When the (111) face of Heusler Co₂MnGa (Fm3̄m) (outermost layer half a plane of Co, subsurface Mn and, on the other side, outermost layer half a plane of Co, subsurface Ga) is calculated with DFT-r2SCAN, the mean surface energy is 2.33 J/m² and the mean tensile surface stress averaged over directions is 0.5 N/m.
We ran DFT-r2SCAN on the (110) surface of Ti4N (Cmmm) (ending in Ti over Ti and N) and found that its outer atoms move out from slab middle (Ti) is 0.26 Å.
We ran DFT-HSE06 on the (201) face of Ag₃VSe₂S₂ (Cmm2) (outermost layer 2 S, subsurface V, from the bulk band edges) and found that its ionization energy is 6.0 eV.
When C on Si's site next to a vacancy of Si in beta-Si3N4 (P63/m) is calculated with DFT-HSE06 (remark: the host may rearrange around C_Si–v_Si(-1); C_Si–v_Si can rearrange into a lower defect), the transition level above valence band (0/-1) is 1.57 eV and the transition level below conduction band (0/-1) is 4.21 eV.
We ran r2SCAN with HSE06 band edges on a beryllium interstitial (Beᵢ) in Cd₃BeS₄ (I4̄2m) (in the growth that favours it most) (remark: further charges may be stable) and found that its formation energy with Fermi level in mid gap is 0.96 eV.
We ran DFT-r2SCAN on VMo2O6 (P42/mnm) and found that its nearest neighbours (V–O) is 1.86 Å and its nearest neighbours (Mo–O) is 1.97 Å.
We ran DFT-HSE06 on the (21-1) surface of Gd11Y5O24 (C2) (ending in 3 O over 3 O, 3 O, 3 O and Gd5Y, from the bulk band edges) and found that its electron affinity is 1.4 eV.
When the (001) face of MgZnSi₂As₄ (I4̄) (outermost layer half a plane of MgSi, subsurface 2 As, from the bulk band edges) is calculated with DFT-r2SCAN, the ionization energy is 4.5 eV.
When chalcopyrite copper gallium diselenide is calculated with DFT-r2SCAN, the nearest neighbours (Cu–Se) is 2.41 Å and the nearest neighbours (Ga–Se) is 2.43 Å.
When hole self-trapping in BaSi₂O₂N₂ (Pbcn) is calculated with DFT-r2SCAN, the trapping energy is 0.62 eV, the level above valence band is 1.70 eV, the distortion energy is 1.08 eV and the hopping barrier is 0.05 eV.
When the (10-1) surface of LaNb3O9 (P21/m) (ending in 2 O over La and O) is calculated with DFT-r2SCAN, the outer atoms move out from slab middle (O) is -0.04 Å.
We ran r2SCAN with HSE06 band edges on Sr on Ag's site in Dy3AgGeS7 (P63) and found that its zero phonon line (hole capture at charge -1) is 2.04 eV, its relaxation energy (hole capture at charge -1) is 0.44 eV, its mean phonon energy (hole capture at charge -1) is 29 meV, its lower bound on the Huang Rhys factor (hole capture at charge -1) is 15.3, its classical barrier to nonradiative capture (hole capture at charge -1) is 1.48 eV and its emission peak if radiative (hole capture at charge -1) is 1.61 eV.
When the (10-11) surface of Rh2Al5 (P63/mmc) (ending in Al over Al and 2 Rh) is calculated with DFT-r2SCAN, the work function is 4.4 eV.
When aluminum-site gallium (GaAl) in α-alumina (R3̄c) is calculated with PBE0, the transition level above valence band (+1/0) is 0.54 eV.
When the (110) face of BaCu₂SnSeS₃ (P1) (outermost layer S, subsurface S and Cu, from the bulk band edges) is calculated with DFT-HSE06, the ionization energy is 5.9 eV.
When the (100) face of Li₂RhAl (F4̄3m) (outermost layer LiRh, subsurface LiAl and, on the other side, outermost layer LiAl, subsurface LiRh) is calculated with DFT-r2SCAN, the mean surface energy is 1.35 J/m² and the mean tensile surface stress averaged over directions is 1.3 N/m.
When magnesium-site lithium (LiMg) in inverse spinel magnesium gallate (Imma) (in the growth that favours it most) is calculated with r2SCAN with HSE06 band edges (remark: further charges may be stable), the formation energy with Fermi level in mid gap is 1.16 eV.
We ran r2SCAN+rVV10 on a small electron polaron in ordered Hg₀.₂₅Cd₀.₇₅S (P4̄3m) (remark: no self-trapped carrier was found) and found that its trapping energy is 0.00 eV.
When indium-site magnesium (MgIn) in AgBi₂InS₅ (Cmc2₁) is calculated with r2SCAN with HSE06 band edges (remark: further charges may be stable), the transition level above valence band (+1/-1) is 0.08 eV and the transition level below conduction band (+1/-1) is 1.78 eV.
We ran r2SCAN+rVV10 with HSE06 band edges on sulfur-site chlorine (ClS) in zirconium disulfide (P6₃mc) (site 2a at 0 0 0.12, in the growth that favours it most) and found that its formation energy with Fermi level in mid gap is -0.34 eV.
When Sb on Sn's site in Al4SnSe7 (Pc) (in the growth that favours it most) is calculated with r2SCAN+rVV10 with HSE06 band edges (remark: further charges may be stable), the formation energy with Fermi level in mid gap is 0.80 eV.
We ran DFT-r2SCAN on a random alloy of Ni0.746Pt0.254 (Fm-3m) and found that its mixing energy is -49.5 meV/atom, its interaction parameter is -0.261 eV per shared site, its net spin moment is 0.67 μB/atom, its density is 12.96 g/cm³ and its volume above Vegard's law is 2.9 %.
We ran DFT-HSE06 on the (101̄0) face of Ca₉Sn₃O₂ (P3̄m1) (outermost layer half a plane of Ca, subsurface CaSnO, 2 Ca and CaSn, from the bulk band edges) and found that its electron affinity is 1.9 eV.
We ran DFT-r2SCAN on the (100) face of NiPd₃ (P4/mmm) (outermost layer NiPd, subsurface 2 Pd) and found that its work function is 4.4 eV.